compound & symmetry & method & softest optical mode frequency at q = 0 (negative if unstable) [cm^-1] \\
\hline
tetragonal HfTa2Fe3 & P4/mmm & LDA & 70.84 \\